DFT results

Formula	Case	Method	Remark	Result
Sb diffusion along the (11-21)[1-100] symmetric tilt grain boundary in hcp Ru	-	RPBE	the same calculation in r2SCAN missed its lab check	sum of migration energy along [1-100] and any defect formation energy 2.92 eV; sum of migration energy along [11-2-6] and any defect formation energy 2.92 eV; minimum activation energy over directions, referenced to bulk diffusion -1.48 eV; activation energy of the triple product sδD_gb minus that of bulk diffusion (easiest direction) -2.02 eV
Th GB diffusion, Σ5 (001) twist boundary in fcc Ir	-	r²SCAN	this method missed its lab check	sum of migration energy along [310] and any defect formation energy 4.48 eV; sum of migration energy along [-130] and any defect formation energy 4.48 eV; minimum activation energy over directions, referenced to bulk diffusion 1.48 eV; activation energy of the triple product sδD_gb minus that of bulk diffusion (easiest direction) -2.16 eV
in-plane diffusion of Cl in the Σ = 7 (321)[-111] symmetric tilt grain boundary of Cu (fcc)	-	r²SCAN	this method missed its lab check	sum of migration energy along [-111] and any defect formation energy 0.98 eV; sum of migration energy along [1-45] and any defect formation energy 0.98 eV
Ag bulk diffusion in Mo (bcc)	-	r²SCAN	this method missed its lab check	activation enthalpy of diffusion, including any defect formation enthalpy 3.96 eV
titanium diffusion in the Rh lattice	-	RPBE	the same calculation in r2SCAN missed its lab check	activation enthalpy of diffusion, including any defect formation enthalpy 3.46 eV
Mo diffusion along the Ru(0001)/Ti-terminated TiN(111) coincidence interface	surface cell ratio 16:13, misorientation 13.9°, ε1 = 0.3% and ε2 = 0.3% in TiN	PBEsol	the same calculation in r2SCAN missed its lab check; an idealized interface	sum of migration energy along [2-1-10] and any defect formation energy 4.50 eV; sum of migration energy along [01-10] and any defect formation energy 4.50 eV; minimum activation energy over directions, referenced to bulk diffusion -1.05 eV; activation energy of the triple product sδD_gb minus that of bulk diffusion (easiest direction) -1.16 eV